Computed values

formula, space group, case, method, remark, result
ZnBi2, "P-3m1, No. 164", +3.6% [1-100]/[0001] shear strain, PET-OMat-S (machine-learned potential), doubtful: it relaxed to a cell whose proportions differ from the given one's by over 8%, strain energy per atom -0.211 meV per atom; shear stress component 0.221 GPa
KSbI4, C2/m, +0.75% biaxial strain in the (100) plane, r2SCAN+D3(BJ), -, strain energy per atom 0.305 meV per atom; average in-plane stress (tensile positive) 0.166 GPa
ScCu7O12, "Im-3, No. 204", under biaxial strain of +3% in the (110) plane, r2SCAN, doubtful, strain energy per atom 14.89 meV per atom
La2HfRh4Ge3, P-4m2, +2% biaxial strain in the (100) plane, MACE-MPA-0 (machine-learned potential), -, strain energy per atom 6.989 meV per atom; average in-plane stress (tensile positive) 2.746 GPa
Mg2Y6N, "Fm-3m, No. 225", "(001)-plane biaxial strain: -2.4%, cell clamped out of plane", MACE-MPA-0 (machine-learned potential), -, strain energy per atom 10.90 meV per atom; average in-plane stress (tensile positive) -2.813 GPa
La2TaNbO8, C2, -1.5% biaxial strain in the (100) plane, PBEsol, -, strain energy per atom 4.166 meV per atom; average in-plane stress (tensile positive) -3.327 GPa
boron subarsenide (B6As), -, +0.75% [0001]/[11-20] shear strain, PET-MAD-S 1.6 (machine-learned potential), -, strain energy per atom 0.247 meV per atom; shear stress component 1.132 GPa
Nb4O5, "P42/nmc, No. 137", under biaxial strain of +1.2% in the (100) plane, PET-MAD-S 1.6 (machine-learned potential), -, strain energy per atom 4.091 meV per atom; average in-plane stress (tensile positive) 4.580 GPa
Ba3SSe2, P-3m1, +1% biaxial strain in the (11-20) plane, PBEsol, -, strain energy per atom 1.499 meV per atom; average in-plane stress (tensile positive) 0.765 GPa
SC16 GaAs, Pa-3, +2% uniaxial strain along [110], PBEsol, -, strain energy per atom 2.730 meV per atom; applied uniaxial stress (σ > 0 for tension) 2.111 GPa
Ba3ZrTi2O9, Pmm2, +1% biaxial strain in the (010) plane, MACE-MPA-0 (machine-learned potential), -, strain energy per atom 1.807 meV per atom; average in-plane stress (tensile positive) 1.997 GPa
ordered Ge0.875Si0.125, "P-4m2, No. 115", uniaxial strain ε = +2% along [100], LDA, -, strain energy per atom 3.359 meV per atom; applied uniaxial stress (σ > 0 for tension) 2.257 GPa